Calculated properties

Calculations on Mn4AuZnN2 (Amm2) with r²SCAN yield a V_zz(Au) of 6.31 ×10²¹ V/m², a (V_xx − V_yy)/V_zz at the Au site of 0.46, a magnitude of the Au quadrupole coupling constant of 83.5 MHz and a highest ν_NQR(Au) of 43.2 MHz.
Calculations on PtCuAuIn (I-4m2) with r²SCAN yield a V_zz(Au) of 15.4 ×10²¹ V/m², a (V_xx − V_yy)/V_zz at the Au site of 0.00, a magnitude of the Au quadrupole coupling constant of 204 MHz and a highest ν_NQR(Au) of 102 MHz.
Calculations on LaIr4Ge2 (P42/mnm) with r²SCAN yield a V_zz(Ir) of -9.95 ×10²¹ V/m² and a (V_xx − V_yy)/V_zz at the Ir site of 0.09.
Calculations on Ca2RuAuN (P4/mmm) with r²SCAN yield a V_zz(Au) of 12.1 ×10²¹ V/m², a (V_xx − V_yy)/V_zz at the Au site of 0.00, a magnitude of the Au quadrupole coupling constant of 160 MHz and a highest ν_NQR(Au) of 80.2 MHz.
With r²SCAN, we obtain for Ca3Au2As (P-3m1) a V_zz(Au) of -1.36 ×10²¹ V/m², a (V_xx − V_yy)/V_zz at the Au site of 0.00, a magnitude of the Au quadrupole coupling constant of 18.0 MHz and a highest ν_NQR(Au) of 9.01 MHz.
Calculations on Ni3Pt4Zn (I4/mmm) with r²SCAN yield a V_zz(Pt) of 8.72 ×10²¹ V/m² and a (V_xx − V_yy)/V_zz at the Pt site of 0.60.
Calculations on Ca4MgAu (F-43m) with r²SCAN yield a V_zz(Au) of 16.7 ×10²¹ V/m² and a (V_xx − V_yy)/V_zz at the Au site of 0.00.
Calculations on BaPdAu (P-6m2) with r²SCAN yield a V_zz(Au) of 29.7 ×10²¹ V/m², a (V_xx − V_yy)/V_zz at the Au site of 0.00, a magnitude of the Au quadrupole coupling constant of 393 MHz and a highest ν_NQR(Au) of 196 MHz.
With r²SCAN, we obtain for Rb5Hg3F12 (P-62m) a V_zz(Hg) of 17.5 ×10²¹ V/m², a (V_xx − V_yy)/V_zz at the Hg site of 0.03, a magnitude of the Hg quadrupole coupling constant of 164 MHz and a highest ν_NQR(Hg) of 81.9 MHz.
Calculations on NiPt2Sn4 (C2/m) with r²SCAN yield a V_zz(Pt) of -22.2 ×10²¹ V/m² and a (V_xx − V_yy)/V_zz at the Pt site of 0.01.
Calculations on Pd6PtSn12 (R-3) with r²SCAN yield a V_zz(Pt) of 3.36 ×10²¹ V/m² and a (V_xx − V_yy)/V_zz at the Pt site of 0.00.
Calculations on Y4Ag (I4/mmm) with r²SCAN yield a V_zz(Ag) of -0.92 ×10²¹ V/m² and a (V_xx − V_yy)/V_zz at the Ag site of 0.32.
Calculations on BiHgN (C2/m) with r2SCAN+rVV10 yield a V_zz(Hg) of 45.9 ×10²¹ V/m² and a (V_xx − V_yy)/V_zz at the Hg site of 0.04.
Calculations on Y8RuAu2 (C2/m) with r²SCAN yield a V_zz(Au) of -20.5 ×10²¹ V/m² and a (V_xx − V_yy)/V_zz at the Au site of 0.47.
With r²SCAN, we obtain for Sr3Ca2Au (Immm) a V_zz(Au) of 5.16 ×10²¹ V/m² and a (V_xx − V_yy)/V_zz at the Au site of 0.45.
With r²SCAN, we obtain for Ca2RhIrZn (Imm2) a V_zz(Ir) of 20.6 ×10²¹ V/m², a (V_xx − V_yy)/V_zz at the Ir site of 0.91, a magnitude of the Ir quadrupole coupling constant of 406 MHz and a highest ν_NQR(Ir) of 230 MHz.
With r²SCAN, we obtain for SrPtSi2 (R-3m) a V_zz(Si) of -0.06 ×10²¹ V/m².
With r²SCAN, we obtain for Y5PtGa2 (I4/mcm) a V_zz(Pt) of -7.88 ×10²¹ V/m² and a (V_xx − V_yy)/V_zz at the Pt site of 0.00.
With r²SCAN, we obtain for Mg8Pt2In (C2/m) a V_zz(Pt) of -5.75 ×10²¹ V/m² and a (V_xx − V_yy)/V_zz at the Pt site of 0.02.
With r²SCAN, we obtain for La15YIn4 (P4/mmm) a V_zz(Y) of -2.01 ×10²¹ V/m² and a (V_xx − V_yy)/V_zz at the Y site of 0.00.
Calculations on Na4CeIn3S8 (R-3m) with r²SCAN yield a V_zz(In) of -1.71 ×10²¹ V/m², a (V_xx − V_yy)/V_zz at the In site of 0.21, a magnitude of the In quadrupole coupling constant of 31.9 MHz and a highest ν_NQR(In) of 5.30 MHz.
Calculations on Mg2HfAu3 (P4/mmm) with r²SCAN yield a V_zz(Hf) of 5.61 ×10²¹ V/m².
Calculations on Ba4InSi (P-1) with r²SCAN yield a V_zz(In) of -6.29 ×10²¹ V/m², a (V_xx − V_yy)/V_zz at the In site of 0.68, a magnitude of the In quadrupole coupling constant of 117 MHz, a highest ν_NQR(In) of 18.8 MHz, a V_zz(Si) of 2.87 ×10²¹ V/m² and a (V_xx − V_yy)/V_zz at the Si site of 0.45.
Calculations on BaRuIrB2 (I-4m2) with r²SCAN yield a V_zz(Ir) of 41.6 ×10²¹ V/m², a (V_xx − V_yy)/V_zz at the Ir site of 0.00, a magnitude of the Ir quadrupole coupling constant of 822 MHz and a highest ν_NQR(Ir) of 411 MHz.